Task: estimate the DFT (r2SCAN) result for ZnMgO2 (space group No. 115) ((110) plane strained biaxially by -2.4%).
Answer: cell volume per atom 12 Å³ per atom